Computed values

Formula, Symmetry, System, Theory, Remark, Result
ZnAl2GeN4(010) slab, "Pmn21, No. 31", -, band alignment in G0W0 (on r2SCAN's bands), about 0.6 eV less on a face of like energy, IP (G0W0) 7.63 eV; one-shot GW electron affinity at the most stable facet 2.72 eV
Sr2ZrO4, Pbam, "(111) surface, atoms: as cut", "G0W0@r2SCAN, with the vacuum from r2SCAN", -, IP (G0W0) 6.96 eV; G0W0 electron affinity 1.22 eV
ordered Mg0.25Zn0.75Se(110) slab, "I-42m, No. 121", -, band alignment in G0W0 (on r2SCAN's bands), -, IP (G0W0) 7.14 eV; one-shot GW electron affinity at the most stable facet 3.95 eV
Pb2BrClF2(110) slab, "P4/nmm, No. 129", -, band alignment in G0W0 (on r2SCAN's bands), -, IP (G0W0) 7.84 eV; G0W0 electron affinity 3.16 eV
SrNb2O6(311) slab, "Fm-3m, No. 225", -, band alignment in G0W0 (on r2SCAN's bands), the crystal distorts in a learned potential, IP (G0W0) 7.66 eV; one-shot GW electron affinity at the most stable facet 4.74 eV
Sn2SiS6(011) slab, "Ibam, No. 72", -, band alignment in G0W0 (on r2SCAN's bands), the crystal distorts in a learned potential, "IP (G0W0) 7.58 eV; G0W0 electron affinity 4.38 eV; hole barrier height Φ_h from rutile-phase TiO2 (G0W0) -0.59 eV; lower of the G0W0 electron and hole injection barriers from rutile TiO2 -0.59 eV; CBO vs rutile TiO2 (G0W0, most stable facet) 0.41 eV"
Na2HfSi2O7(1-10) slab, "P-1, No. 2", atoms: as cut, band alignment in G0W0 (on r2SCAN's bands), -, IP (G0W0) 9.86 eV; G0W0 electron affinity 1.94 eV
β-Sr2SiO4, P21/c, "(001) surface, atoms: as cut", band alignment in G0W0 (on r2SCAN's bands), -, IP (G0W0) 5.78 eV; G0W0 electron affinity -1.80 eV
BaSr3Ti4O12(110) slab, "Im-3m, No. 229", -, band alignment in G0W0 (on r2SCAN's bands), about 0.4 eV less on a face of like energy; a learned potential puts a cut that couldn't be used 0.15 J/m² lower, IP (G0W0) 7.19 eV; one-shot GW electron affinity at the most stable facet 3.57 eV
PbSn4Te5, I4/mmm, (110) surface, band alignment in G0W0 (on r2SCAN's bands), -, IP (G0W0) 4.44 eV; one-shot GW electron affinity at the most stable facet 4.01 eV
BaZr(BO3)2, R-3c, (01-18) surface, "G0W0@r2SCAN, with the vacuum from r2SCAN", -, IP (G0W0) 8.03 eV; G0W0 electron affinity 0.89 eV
AgZn2AlTe4, I-42m, (110) surface, band alignment in G0W0 (on r2SCAN's bands), -, IP (G0W0) 6.20 eV; one-shot GW electron affinity at the most stable facet 3.89 eV